Calculated properties

* CuIr₂La₂ (Immm, #71): PET-OMat-S (machine-learned potential) bulk modulus 108 GPa
* Hg₄BeSe₅ (I4̄, #82), -2% biaxial strain in the (001) plane: PET-OMAD-S (machine-learned potential) energy relative to the unstrained cell 3.171 meV/atom, mean in-plane stress, positive in tension -1.006 GPa